Calculated properties

We ran PET-OMAD-S (machine-learned potential) on Sc8Au6InSn [C2/m] and found that its bulk elastic modulus is 97 GPa.
When the Pd_Rh defect in L12 Rh3Nb (4.17% Pd substitution) is calculated with vdW-DF-cx, the density of states N(E) averaged over approximately E_F ± 0.4 eV is 0.666 states/eV per atom.
When the Hf_Zr defect (6-fold site) in Zr3Sc2C4 [C2/m, monoclinic] (substitution level 1/9) is calculated with DFT-r2SCAN, the substitutional energy is -0.13 eV.
When the AgEuSeF (100) surface [P4/nmm, tetragonal] (10.2 Å thick) is calculated with DFT-r2SCAN, the density of states N(E) averaged over approximately E_F ± 0.2 eV is 1.369 states/eV per atom, the degree of spin polarisation around E_F is 99.17 % and the largest local spin magnetic moment μ_spin is 6.569 μ_B.
We ran GAM on the Sc_Ta defect in GaMn2Ta [P4/mmm, tetragonal] (substitution level 1/8) (remark: doubtful: it includes the strain energy of another functional's geometry) and found that its substitutional energy is -0.10 eV.
We ran DFT (LDA) on the neutral Sc_In defect in In2Zr9Sc [P4/mmm, tetragonal] (24-atom supercell, referenced to the pure elements) (remark: doubtful: it includes the strain energy of another functional's geometry) and found that its formation enthalpy is 1.33 eV.
We ran HISS on PtGdSi [I41md, tetragonal] and found that its theoretical bandgap is 0.00 eV.
When LaBrI2 [P21/m, monoclinic] is calculated with DFT-r2SCAN, the unit-cell edge length a is 8.326 Å, the cell parameter along the b axis is 4.622 Å and the unit cell dimension c is 8.613 Å.
When Co3Fe3Mn2Hf4 [P-1, triclinic] is calculated with DFT-HSE06, the total magnetic moment per atom is 1.21 μ_B/atom.
We ran DFT-PBEsol on the AgSr8 (001) surface [I4/mmm, tetragonal] (6.6 Å thick) and found that its theoretical bandgap is 0.00 eV.
When Ti4TaC5 [I4/m, tetragonal] is calculated with HISS, the density of states N(E) averaged over approximately E_F ± 0.4 eV is 0.136 states/eV per atom.
We ran MGGAC on Bi substituting for Pb in Y3PbC [Pm-3m] (1 in 8) and found that its density of states N(E) averaged over approximately E_F ± 0.4 eV is 0.448 states/eV per atom.
When SnGe5 [P63mc, hexagonal] is calculated with DFT-HSE06, the theoretical energy gap between occupied and unoccupied states is 0.047 eV.
We ran DFT-HSE06 on Zn7Se2Te5 [Cm, monoclinic] and found that its theoretical widest DOS gap near the Fermi level E_F is 1.495 eV and its theoretical energy gap between occupied and unoccupied states is 1.495 eV.
When Fe5Pt3Pd2 [P4/mmm] is calculated with DFT-r2SCAN, the density of states N(E) averaged over approximately E_F ± 0.2 eV is 0.608 states/eV per atom, the degree of spin polarisation around E_F is -57.48 %, the VRH shear modulus G is 86.25 GPa, the modulus of elasticity (Hill average) is 226.3 GPa, the C11 is 363.9 GPa and the C12 is 79.38 GPa.
When the Pb_Sb defect in YLaSbTe [R3m, rhombohedral] (substitution level 1/7) is calculated with DFT (LDA) (remark: doubtful: it includes the strain energy of another functional's geometry), the substitutional energy is 1.12 eV.